DFT results

compound, space group, case, functional, remark, result
zincblende gallium(III) arsenide, -, "complex formed by a nitrogen dopant on an arsenic site and hydrogen in an interstitial position (N(As)–H(i)), overall spin moment 0 μB when the defect charge is +1, 1 μB when it is 0", DD-r²SCAN, -, mass-weighted displacement ΔQ between the charge states (+1/0) 3.98 amu^½ Å; largest displacement of an atom between the charge states (+1/0) 0.44 Å
monoclinic zirconium oxide, -, "carbon in an interstitial position (C(i)), total spin moment of 0 μB in the +4 charge state and 1 μB in the +3 charge state, with a metastable structure in the +4 charge state", HSE06, one charge is never the lowest (negative U), mass-weighted displacement ΔQ between the charge states (+4/+3) 2.65 amu^½ Å; largest displacement of an atom between the charge states (+4/+3) 0.39 Å
C, Fd-3m, "B on C's site next to a vacancy of C, net spin 0 μB at charge +1 and 1 μB at charge 0", HISS, -, mass-weighted displacement ΔQ between the charge states (+1/0) 0.33 amu^½ Å; largest displacement of an atom between the charge states (+1/0) 0.04 Å
alpha-Al2O3, R-3c, "Ga on Al's site next to interstitial H, net spin 1 μB at charge -2 and 0 μB at charge -3, in a metastable form at charge -3", DD-r²SCAN, the pair isn't bound at some charges, mass-weighted displacement ΔQ between the charge states (-2/-3) 1.68 amu^½ Å; largest displacement of an atom between the charge states (-2/-3) 0.13 Å
ceria (CeO2), Fm-3m, "vacancy of O, net spin 1 μB at charge +1 and 2 μB at charge 0", HISS, -, mass-weighted displacement ΔQ between the charge states (+1/0) 1.43 amu^½ Å; largest displacement of an atom between the charge states (+1/0) 0.12 Å
monoclinic IGZO (InGaZnO4), P2/m, "complex formed by a nitrogen dopant on an oxygen site and a vacancy on the zinc sublattice (N(O)–V(Zn)), cation-ordered structure, O site coordinated by 2 Ga + 2 Zn, average distance 1.99 Å, total magnetic moment 1 μB for q = +2 and 2 μB for q = +1, metastable configuration for q = +2", HISS, the same atoms are lower as another defect, mass-weighted displacement ΔQ between the charge states (+2/+1) 5.68 amu^½ Å; largest displacement of an atom between the charge states (+2/+1) 0.53 Å
4H-silicon carbide, -, "complex formed by a scandium dopant on a silicon site and the carbon self-interstitial (Sc(Si)–C(i)), quasi-cubic Si site, spin moment 0 μB in charge state -1 and 1 μB in charge state -2", DD-r²SCAN, -, mass-weighted displacement ΔQ between the charge states (-1/-2) 1.11 amu^½ Å; largest displacement of an atom between the charge states (-1/-2) 0.11 Å
cubic yttrium(III) oxide, Ia-3, "copper dopant on an yttrium site (Cu(Y)), 6-coordinate Y site, mean Y–O bond length 2.28 Å, spin-only moments 1 μB (charge +1) and 2 μB (charge 0), charge +1 in a higher-lying local minimum", HSE06, may be a broken-symmetry spin state, mass-weighted displacement ΔQ between the charge states (+1/0) 2.57 amu^½ Å; largest displacement of an atom between the charge states (+1/0) 0.22 Å
wurtzite ZnO, P63mc, "vacancy of Zn next to interstitial H, net spin 2 μB at charge +1 and 1 μB at charge 0", HSE06, -, mass-weighted displacement ΔQ between the charge states (+1/0) 2.96 amu^½ Å; largest displacement of an atom between the charge states (+1/0) 0.23 Å
HZO (HfZrO4), Pc, "complex formed by a tungsten dopant on a hafnium site and hydrogen in an interstitial position (W(Hf)–H(i)), total spin moment of 2 μB in the -1 charge state and 1 μB in the -2 charge state, with a metastable structure in the -2 charge state", DD-r²SCAN, -, mass-weighted displacement ΔQ between the charge states (-1/-2) 5.04 amu^½ Å; largest displacement of an atom between the charge states (-1/-2) 0.25 Å
diamond cubic Si, Fd-3m, "Tc on Si's site, net spin 1 μB at charge 0 and 0 μB at charge -1", DD-r²SCAN, -, mass-weighted displacement ΔQ between the charge states (0/-1) 0.63 amu^½ Å; largest displacement of an atom between the charge states (0/-1) 0.04 Å
α-quartz SiO2, P3221, "interstitial B, net spin 0 μB at charge +1 and 1 μB at charge 0, in a metastable form at charge 0", HSE06, one charge is never the lowest (negative U), mass-weighted displacement ΔQ between the charge states (+1/0) 5.16 amu^½ Å; largest displacement of an atom between the charge states (+1/0) 0.40 Å
anatase titania, -, "zinc dopant on a titanium site (Zn(Ti)), overall spin moment 1 μB when the defect charge is +1, 0 μB when it is 0", HSE06, the same atoms are lower as another defect, mass-weighted displacement ΔQ between the charge states (+1/0) 2.63 amu^½ Å; largest displacement of an atom between the charge states (+1/0) 0.21 Å
near-interface H_i at the Al0.25Ga0.75N(0001)/Al2O3 interface, -, "interface 2: amorphous Al2O3 on the (000-1) N-terminated face of Al0.25Ga0.75N, site 2.1 Å into the Al2O3, bonded to 1 O at q = +1, to 2 Al at q = -1", HSE06, one site in one model; its depth differs with its charge; this method missed its lab check; includes rebonding, mass-weighted displacement ΔQ between the charge states (+1/-1) 9.7 amu^½ Å
zincblende indium(III) phosphide, F-43m, "phosphorus self-interstitial (P(i)), overall spin moment 1 μB when the defect charge is 0, 0 μB when it is -1", DD-r²SCAN, -, mass-weighted displacement ΔQ between the charge states (0/-1) 7.87 amu^½ Å; largest displacement of an atom between the charge states (0/-1) 0.39 Å
extra O atom at an interstitial site near the amorphous ZrO2/amorphous Al2O3 interface, -, "4.3 Å from interface 1 on the a-ZrO2 side, q = +2: 1 O + 2 Zr neighbours, q = -2: 3 Zr neighbours", HSE06, one site in one model; a metastable level; includes a wider rearrangement of the stack; the defect moves or rebonds away from this site; its depth differs with its charge; this method missed its lab check; includes rebonding, mass-weighted displacement ΔQ between the charge states (+2/+1) 14.6 amu^½ Å
diamond-cubic germanium, -, "complex formed by a gallium substitutional and a sulfur substitutional (Ga(Ge)–S(Ge)), overall spin moment 0 μB when the defect charge is +1, 1 μB when it is 0", HSE06, depends on the cell's size, mass-weighted displacement ΔQ between the charge states (+1/0) 1.31 amu^½ Å; largest displacement of an atom between the charge states (+1/0) 0.07 Å
zincblende boron arsenide, -, "antisite arsenic on the boron sublattice (As(B)), overall spin moment 1 μB when the defect charge is +1, 0 μB when it is 0", DD-r²SCAN, -, mass-weighted displacement ΔQ between the charge states (+1/0) 0.68 amu^½ Å; largest displacement of an atom between the charge states (+1/0) 0.04 Å
A-lanthanum(III) oxide, -, "oxygen self-interstitial (O(i)), total spin moment of 0 μB in the 0 charge state and 1 μB in the -1 charge state, with a metastable structure in the 0 charge state", HISS, one charge is never the lowest (negative U), mass-weighted displacement ΔQ between the charge states (0/-1) 6.15 amu^½ Å; largest displacement of an atom between the charge states (0/-1) 0.96 Å
h-boron nitride, -, "vacancy on the nitrogen sublattice (V(N)), overall spin moment 0 μB when the defect charge is +1, 1 μB when it is 0", r²SCAN, -, mass-weighted displacement ΔQ between the charge states (+1/0) 1.81 amu^½ Å; largest displacement of an atom between the charge states (+1/0) 0.27 Å
bixbyite indium sesquioxide, Ia-3, "tellurium dopant on an oxygen site (Te(O)), overall spin moment 0 μB when the defect charge is +2, 1 μB when it is +1", DD-r²SCAN, one charge is never the lowest (negative U), mass-weighted displacement ΔQ between the charge states (+2/+1) 3.74 amu^½ Å; largest displacement of an atom between the charge states (+2/+1) 0.21 Å
beta-silicon nitride, -, "complex formed by a hafnium dopant on a silicon site and a magnesium dopant on a silicon site (Hf(Si)–Mg(Si)), overall spin moment 1 μB when the defect charge is -1, 0 μB when it is -2", r²SCAN, -, mass-weighted displacement ΔQ between the charge states (-1/-2) 1.39 amu^½ Å; largest displacement of an atom between the charge states (-1/-2) 0.11 Å
Ga replacing As near the interface between an Al2O3 overlayer and cation-terminated In0.5Ga0.5As(001), -, "(2 Ga, 2 In)-coordinated site in In0.5Ga0.5As, d = 0.7 Å from interface 2, lower cation-terminated (001) face in contact with Al2O3", HSE06, one site in one model; one charge is only metastable; includes a wider rearrangement of the stack; not converged with the cell's size; its depth differs with its charge; this method missed its lab check; includes rebonding, mass-weighted displacement ΔQ between the charge states (0/-2) 34.0 amu^½ Å
zincblende cadmium telluride, -, "germanium dopant on a cadmium site (Ge(Cd)), overall spin moment 0 μB when the defect charge is +2, 1 μB when it is +1", HISS, -, mass-weighted displacement ΔQ between the charge states (+2/+1) 4.17 amu^½ Å; largest displacement of an atom between the charge states (+2/+1) 0.15 Å
β-Ga2O3, C2/m, "Re on Ga's site, on the Ga site with 6 O neighbours at a mean 2.00 Å, net spin 2 μB at charge +2 and 3 μB at charge +1", r²SCAN, -, mass-weighted displacement ΔQ between the charge states (+2/+1) 1.55 amu^½ Å; largest displacement of an atom between the charge states (+2/+1) 0.10 Å
monoclinic HfO2, P21/c, "Ti on Hf's site next to interstitial N, net spin 0 μB at charge +3 and 1 μB at charge +2, in a metastable form at charge +2", HISS, it has rearranged away from the named sites, mass-weighted displacement ΔQ between the charge states (+3/+2) 1.89 amu^½ Å; largest displacement of an atom between the charge states (+3/+2) 0.13 Å
extra O atom at an interstitial site near the amorphous SiO2/amorphous InGaZnO4 interface, -, "on the a-InGaZnO4 side, 3.7 Å from interface 1, bonds: 1 O at charge +2, 2 Ga and 1 In at charge -2", HSE06, one site in one model; the glass itself may hold the carrier; includes a wider rearrangement of the stack; the defect moves or rebonds away from this site; not converged with the cell's size; its depth differs with its charge; this method missed its lab check; includes rebonding, mass-weighted displacement ΔQ between the charge states (0/-2) 12.8 amu^½ Å
cubic zinc(II) selenide, -, "germanium dopant on a zinc site (Ge(Zn)), overall spin moment 1 μB when the defect charge is +1, 0 μB when it is 0", r²SCAN, -, mass-weighted displacement ΔQ between the charge states (+1/0) 2.80 amu^½ Å; largest displacement of an atom between the charge states (+1/0) 0.13 Å
C on Si's site near the interface of nitrided SiO2 on the polar faces of 4H-SiC, -, "0.9 Å into the amorphous SiO2 from interface 2, the C face, (000-1), of 4H-SiC against nitrided SiO2, at a site bonded to 1 C + 3 O", HSE06, one site in one model; one charge is only metastable; includes a wider rearrangement of the stack; not converged with the cell's size; this method missed its lab check; includes rebonding, mass-weighted displacement ΔQ between the charge states (+2/0) 16.4 amu^½ Å
extra O atom at an interstitial site near the amorphous HfO2/amorphous InGaZnO4 interface, -, "position 0.0 Å into a-HfO2 from interface 1, 2 O nearest neighbours at charge +2, 1 Ga + 1 Hf + 1 Zn nearest neighbours at charge -2", HSE06, one site in one model; the glass itself may hold the carrier; its depth differs with its charge; this method missed its lab check; includes rebonding, mass-weighted displacement ΔQ between the charge states (+2/+1) 22.9 amu^½ Å
Si2N2O, Cmc21, "P on Si's site, net spin 0 μB at charge +1 and 1 μB at charge 0", r²SCAN, one charge is never the lowest (negative U), mass-weighted displacement ΔQ between the charge states (+1/0) 3.13 amu^½ Å; largest displacement of an atom between the charge states (+1/0) 0.53 Å
wurtzite gallium(III) nitride, -, "tantalum in an interstitial position (Ta(i)), overall spin moment 0 μB when the defect charge is +3, 1 μB when it is +2", r²SCAN, the same atoms are lower as another defect, mass-weighted displacement ΔQ between the charge states (+3/+2) 3.61 amu^½ Å; largest displacement of an atom between the charge states (+3/+2) 0.22 Å